formula	system	theory	remark	result
GeO₂/Ge(110) stack	O atom (bonded to 2 Ge at 1.74 to 1.77 Å with an angle of 132°; 3.3 Å from the defect's centre; 0.6 Å into the amorphous GeO2 from the interface) at a Ge dangling bond (backed by three Ge) (charge 0; spin moment 1 μB; 0.9 Å into the Ge from the interface) in a stack	PBEsol ΔSCF on HSE06 geometries	atoms' shifts narrowly missed their lab check; one small model of the interface; the mean of any spin-split line	O 1s core-electron binding energy shift (ΔCEBE), zeroed at the interior average of the amorphous GeO₂ film without the defect -1.05 eV
bimolecular gas-phase exchange AlF₃ + GeH₄ → AlHF₂ + GeH₃F	-	PBE0-D3(BJ)//ωB97X-D3(BJ)	not checked against measurements	reaction enthalpy ΔH_r (298 K) 110.1 kJ/mol
gas-phase dissociative ionization e⁻ + Co(NH2)(iPr-amd) → Co(iPr-amd)⁺ + NH2 + 2 e⁻	iPr-amd: N,N'-diisopropylacetamidinato	ωB97M-V//ωB97X-D3(BJ)	not checked against measurements	minimum energy thermochemically required for the reaction at 0 K 9.50 eV
the gas-phase dissociative ionization e⁻ + TaCl4(Me-amd) → TaCl4⁺ + Me-amd + 2 e⁻	Me-amd: N,N'-dimethylacetamidinato	r²SCAN-D4//ωB97X-D3(BJ)	not checked against measurements	minimum energy thermochemically required for the reaction at 0 K 10.96 eV
a 4-layer stack of GaSe in AbbA CaaC AccA CbbC stacking	sites lettered from the bottom, anions in capitals	LDA	not checked against measurements	difference in mean electrostatic potential at the atomic sites (layer 2 minus layer 1, counted from the bottom) 42.2 mV; difference in mean electrostatic potential at the atomic sites (layer 3 minus layer 2, counted from the bottom) 0.0 mV; difference in mean electrostatic potential at the atomic sites (layer 4 minus layer 3, counted from the bottom) -42.2 mV
w-AlN with 6.25% Zr and 2.08% compensating vacancies on the cation sublattice	Al₄₄Zr₃N₄₈ SQS (one configuration), (0001) film strained biaxially by +1%, homogeneous +P to -P or reverse switching through the layered hexagonal structure	LDA	not checked against measurements	polarization switching barrier 230.1 meV per formula unit; energy of the switched state relative to the initial state, with the dopant sites unchanged 0.1 meV per formula unit; switched charge density along c divided by two (P_s) 120.3 μC/cm2
gaseous La(vinyl)3	name: trivinyllanthanum	binary-encounter-Bethe (BEB) theory on G0W0 levels//ωB97X-D3(BJ)	not checked against measurements	total electron-impact ionization cross section at 70 eV 22.8 Å²; total electron-impact ionization cross section at 100 eV 21.7 Å²; total electron-impact ionization cross section at 200 eV 16.7 Å²; total electron-impact ionization cross section at 500 eV 9.58 Å²; total electron-impact ionization cross section at 1000 eV 5.75 Å²
germanium (Ge)	substitutional Au impurity (Au_Ge), at the measured lattice, charge 0, spin 1/2, about Cs symmetry, nucleus: Ge with 4 Ge at 2.45 to 2.49 Å, 4.55 Å from the atom with the most spin, mean of 2 alike	HSE06	sensitive to the k-mesh; rough, as it's sensitive to the k-mesh; the isotropic part lacks core polarization	principal HFCC A(⁷³Ge), smallest in magnitude -3.50 MHz; intermediate-magnitude principal value of the ⁷³Ge hyperfine tensor -3.72 MHz; largest-magnitude principal value of the ⁷³Ge hyperfine tensor -6.63 MHz